Simulation summary

r2SCANh gives rhombohedral CdZn₁₅Ti₁₆O₄₈ (R3) a calculated energy gap including spin-orbit interaction of 4.20 eV, a density of 5.32 g/cm³ and an energy above the convex hull of competing phases of 39 meV per atom.

HSE06 predicts that monoclinic In₂₄VAs₇O₅₆ (C2) has a calculated energy gap including spin-orbit interaction of 2.69 eV.

r2SCANh predicts that trigonal Ca₈ZrTi₇Te₈O₄₈ (P312) has a calculated energy gap including spin-orbit interaction of 4.05 eV, a density of 4.55 g/cm³ and an energy above the convex hull of competing phases of 9 meV per atom.

HSE06 gives trigonal K₁₆Na₁₆HfO₃(TeO₃)₁₅ (P3) a calculated energy gap including spin-orbit interaction of 4.06 eV.

HSE06 predicts that triclinic Mg₈InSb₇F₄₀ (P1) has a calculated energy gap including spin-orbit interaction of 5.43 eV.

r2SCAN+U gives monoclinic CdNi₇Ge₁₂O₃₂ (Cm) a calculated energy gap including spin-orbit interaction of 2.93 eV.

HSE06 gives monoclinic Ba₈ZrW₁₆O₅₁(TeO₃)₇ (Cm) a calculated energy gap including spin-orbit interaction of 4.05 eV.

r2SCANh predicts that monoclinic Zn₁₆Ti₇GeO₃₂ (C2) has a calculated energy gap including spin-orbit interaction of 3.80 eV, a density of 5.47 g/cm³ and an energy above the convex hull of competing phases of 9 meV per atom.

r2SCANh gives triclinic La₈Ag₇AuO₁₆ (P1̄) a calculated energy gap including spin-orbit interaction of 3.86 eV, a density of 6.21 g/cm³ and an energy above the convex hull of competing phases of 18 meV per atom.

r2SCANh gives triclinic Mg₈Cd₇ZnO₁₆ (P1̄) a calculated energy gap including spin-orbit interaction of 3.02 eV, a density of 6.20 g/cm³ and an energy above the convex hull of competing phases of 70 meV per atom.

HSE06 gives triclinic Sr₁₈Co₁₂O₃₅ (P1) a calculated energy gap including spin-orbit interaction of 2.08 eV.

r2SCAN predicts that Sc24In7AlS48 (R3) has a calculated energy gap including spin-orbit interaction of 1.77 eV.

HSE06 gives rhombohedral Bi₁₅ScZr₁₆O₅₆ (R3̄m) a calculated energy gap including spin-orbit interaction of 3.34 eV.

r2SCANh predicts that monoclinic Li₁₆Ta₁₅PO₄₈ (Cm) has a calculated energy gap including spin-orbit interaction of 3.59 eV, a density of 7.38 g/cm³ and an energy above the convex hull of competing phases of 156 meV per atom.

r2SCANh gives triclinic Ag₈Hf₄NbO₄(PO₄)₇ (P1) a calculated energy gap including spin-orbit interaction of 3.49 eV, a density of 5.28 g/cm³ and an energy above the convex hull of competing phases of 54 meV per atom.

HSE06 predicts that triclinic Ba₁₆Al₃₁SbO₆₄ (P1) has a calculated energy gap including spin-orbit interaction of 4.19 eV.

r2SCANh predicts that orthorhombic Ti₇Sn₁₆GeO₃₂ (I222) has a calculated energy gap including spin-orbit interaction of 1.91 eV, a density of 5.50 g/cm³ and an energy above the convex hull of competing phases of 46 meV per atom.

r2SCANh predicts that Ga3Nb12BO36 (Cm) has a calculated energy gap including spin-orbit interaction of 3.91 eV, a density of 5.18 g/cm³ and an energy above the convex hull of competing phases of 137 meV per atom.

HSE06+D3 gives (NH4)8Sn(TeBr6)3Br6 (Pm-3m) a calculated energy gap including spin-orbit interaction of 2.24 eV, a density of 3.63 g/cm³ and an energy above the convex hull of competing phases of -1 meV per atom.

HSE06+D3 predicts that In7GaAs8 (P-4m2) has a calculated energy gap including spin-orbit interaction of 0.55 eV, a density of 5.75 g/cm³ and an energy above the convex hull of competing phases of 8 meV per atom.

r2SCANh predicts that triclinic Y₁₇GaIr₆O₃₆ (P1) has a calculated energy gap including spin-orbit interaction of 3.21 eV, a density of 6.82 g/cm³ and an energy above the convex hull of competing phases of 75 meV per atom.

B3LYP gives tetragonal Cu₈CdZn₁₅Al₈S₃₂ (I4̄) a calculated energy gap including spin-orbit interaction of 3.06 eV, a density of 3.64 g/cm³ and an energy above the convex hull of competing phases of 3 meV per atom.

HSE06 predicts that monoclinic Tl₈SeS₇O₂₄F₈ (Cm) has a calculated energy gap including spin-orbit interaction of 5.36 eV, a density of 4.83 g/cm³ and an energy above the convex hull of competing phases of 4 meV per atom.

B3LYP predicts that Ag16InAl8B7S32 (I-4) has a calculated energy gap including spin-orbit interaction of 3.16 eV, a density of 4.08 g/cm³ and an energy above the convex hull of competing phases of 85 meV per atom.